At the HSE level, Mg substituting for Sn in Ru4Zn2SnGe [P4/mmm] (1 in 4) shows a mean density of states in a window of roughly ±0.4 eV centred on E_F of 0.781 states/eV per atom.
At the r²SCAN level, a neutral V_O center (site 3 of 4) in CrMgO₇P₂ [C2] (33-atom simulation cell, with respect to the elemental phases) shows a defect formation energy of 4.57 eV.
At the GGA-PBEsol level, Al₈Ga₄La₂PdPt [I4/mmm] shows a mean atomic volume of 18.6 Å³ per atom.
At the GGA-PBEsol level, a (100)-oriented surface of hafnium cobalt silicide (HfCoSi₃) [Cmmm] (7.6 Å slab) shows a vacuum work function of 4.64 eV.
At the PET-OMAD-S (machine-learned potential) level, Ge substituting for Sn in stannite Cu2CdSnSe4 [I-42m] (1 in 4) shows a substitution energy of 0.23 eV.
At the HSE level, a (110)-oriented surface of titanium aluminum oxide (Ti₃AlO) [Cmcm] (11.6 Å slab) (remark: doubtful: it includes the strain energy of another functional's geometry) shows a surface energy σ of 2.20 J/m^2.
At the GGA-PBEsol level, a sheet of CrPS₃Te shows a valence band maximum below the vacuum level of 5.51 eV.
According to WC, a neutral Ti-on-Zr antisite in HfZr2TiO8 [C2/m] (36-atom cell, from the pure elements) (remark: doubtful: it includes the strain energy of another functional's geometry) has a defect formation energy of 1.03 eV.
At the GGA-PBEsol level, Ni substituting for Pd (next to 2 Bi, 2 Mn and 8 Pd) in MnPd6Bi [P4/mmm] (1 in 24) shows a mean density of states in a window of roughly ±0.4 eV centred on E_F of 0.698 states/eV per atom, a spin polarization P close to the Fermi level of 6.68 %, a net spin magnetic moment per cell of 19.08 μ_B and a largest atomic spin magnetic moment of 3.983 μ_B.
According to GGA-PBEsol, sodium gold cobalt oxide (NaAu₃Co₄O₈) [Imm2] has a Γ-point frequency of the computational cell's topmost phonon branch of 649.9 cm^-1.
At the WC level, intermetallic Ir₅Pt (110) [P4/mmm] (7.7 Å slab) (remark: doubtful: it includes the strain energy of another functional's geometry) shows a surface energy σ of 3.08 J/m^2.
At the HSE level, intermetallic Mg₄GaSn₅ (110) [P4/mmm] (9.4 Å slab) (remark: doubtful: it includes the strain energy of another functional's geometry) shows a surface energy σ of 0.44 J/m^2.
According to HSE, Cr substituting for Al (site 2 of 2) in CaAl2O4 [P21/m] (1 in 8) has a lattice parameter along the a axis of 5.572 Å, a length of lattice vector b of 3.788 Å, a lattice parameter c of 7.061 Å, an average nearest-neighbor distance at the 6-coordinate dopant site of 1.952 Å and a volume change per atom of 1.240 %.
According to r2SCAN+rVV10+SOC, a neutral V_La center in intermetallic LaSc₂Ga₂ [I4/mmm] (25 atoms per supercell) has a mean density of states in a window of roughly ±0.4 eV centred on E_F of 0.987 states/eV per atom.
At the HSE level, the (10-11) surface of Co2AuSn4 [R-3m] (10.7 Å film) shows a calculated VBM–CBM gap of 0.00 eV.
According to r2SCAN-L, Zr substituting for Sr in SrZn4Si3 [P4/mmm] (1 in 4) has a mean density of states in a window of roughly ±0.4 eV centred on E_F of 0.275 states/eV per atom.